r2SCAN meta-GGA run on GaLiPt2 in P4/mmm finished: density = 14.17 g/cm³, energy above competing phases = 19 meV/atom, cohesive energy = 4.71 eV/atom, states at Fermi level = 0.22 per eV per atom
r2SCAN meta-GGA run on La4Mg6IrSn6 in Im-3m, (211) surface finished: work function = 3.59 eV
HSEsol run on F3KOTe in Pm finished: energy of formation = -2.13 eV per atom
HSE06+D3 run on GeSe5Sn2W in Pc finished: volume = 23.3 Å³ per atom
DFT (PBEsol) run on Cu5Ni2Zr2 in C2/m finished: bulk modulus = 169 GPa
r2SCAN+rVV10 run on Sr3Pd in Pnma finished: mean surface energy of the equilibrium shape = 0.54 J/m², share of the equilibrium shape on its main form of face = 27 %, flatness of the equilibrium shape = 1.15, elongation of the equilibrium shape = 1.17, sphericity of the equilibrium shape = 0.95, formation energy of a 5 nm particle = -0.161 eV per atom
r2SCAN meta-GGA run on FePd6Cu in Fm-3m finished: density = 11.02 g/cm³, energy above competing phases = 44 meV/atom, cohesive energy = 4.24 eV/atom, states at Fermi level = 0.88 per eV per atom
r2SCAN+rVV10 run on Al6N5O2Rb in P-4m2 finished: net moment = 0.00 μB per atom
r2SCAN meta-GGA run on Al6Ga11Ni18Zn in P-62m finished: shear modulus = 81 GPa, Young's modulus = 205 GPa
r2SCAN+rVV10 run on CaMgMo6S8 in P1 finished: density = 5.09 g/cm³, energy above competing phases = 14 meV/atom, cohesive energy = 5.12 eV/atom
r2SCAN+rVV10 run on Rb8Hg4AlVSi2Te16 in P-42m finished: shear modulus = 12 GPa, Young's modulus = 29 GPa
r2SCAN meta-GGA run on Ag3Cl2F2 in P-1 finished: elongation of the equilibrium shape = 1.22, flatness of the equilibrium shape = 1.24, share of the equilibrium shape on its main form of face = 20 %, mean surface energy of the equilibrium shape = 0.23 J/m², formation energy of a 5 nm particle = -0.897 eV per atom, sphericity of the equilibrium shape = 0.88
r2SCAN meta-GGA run on Heusler AlPd2Ti, (211) slab finished: work function = 4.03 eV
r2SCAN meta-GGA run on PaSeSi in Immm finished: density = 7.78 g/cm³, energy above competing phases = 308 meV/atom, cohesive energy = 5.32 eV/atom, states at Fermi level = 0.73 per eV per atom
DFT (PBEsol) run on HfRuIrIn in F-43m finished: bulk modulus = 218 GPa
r2SCAN+rVV10 run on CsBa3(CN2)(N3)F4 in P-42m finished: shear modulus = 16 GPa, Young's modulus = 42 GPa
HSE06 hybrid DFT run on BiKNa2O4 in P2/c finished: calculated band gap = 2.82 eV
r2SCAN meta-GGA run on CuNiZn2 in P4/mmm, (103) slab, NM calculation (remark: perhaps lowered by a distortion) finished: surface energy = 1.46 J/m²
r2SCAN+rVV10 run on needle-like HfSe3Sr in Pnma, (010) slab finished: surface energy = 0.73 J/m²
r2SCAN meta-GGA run on Ba5BiGe5KO21Zn3 in P2_1 finished: energy of formation = -2.17 eV per atom
r2SCAN meta-GGA run on Al2BeN4Si in C222_1, neutral N vacancy (V_{N}) finished: change of the net moment by a vacancy = 1 μB
DFT (PBEsol) run on FNaO6Sr6 in P1 finished: volume = 16.6 Å³ per atom
LDA against the same mixture relaxed again run on Co11Ge12Nb13 in Pm, compare: mixture finished: energy in LDA above the mixture of its competing phases = 88 meV per atom
r2SCAN+rVV10 run on As8Ni9 in Fm-3m, (310) slab, NM calculation finished: surface energy = 1.25 J/m²
r2SCAN meta-GGA run on CsK7Si8 in Pa-3 finished: calculated least direct gap = 1.97 eV, calculated band gap with spin-orbit coupling = 1.96 eV
r2SCAN meta-GGA run on Al2Ru3Zn2 in I4/mmm finished: calculated band gap = 0.00 eV
r2SCAN+rVV10 run on IrLi3Pt4 in P3m1 finished: density = 14.88 g/cm³, energy above competing phases = 161 meV/atom, cohesive energy = 4.95 eV/atom, states at Fermi level = 0.45 per eV per atom
r2SCAN meta-GGA run on TiFeSi2 in Pbam, (021) surface finished: work function = 4.57 eV
r2SCAN+rVV10 run on Li2PdSn in F-43m finished: bulk modulus = 75 GPa
r2SCAN meta-GGA run on KTi3Mo10S26 in P63/m finished: density = 3.39 g/cm³, energy above competing phases = 70 meV/atom, cohesive energy = 4.77 eV/atom
r2SCAN meta-GGA run on CCaHf4N4 in R-3m, (10-110) slab finished: adsorption energy of whole NH3 in r2SCAN = -0.91 eV
r2SCAN meta-GGA run on AlBeO5ScZn in Pbam finished: energy of formation = -2.90 eV per atom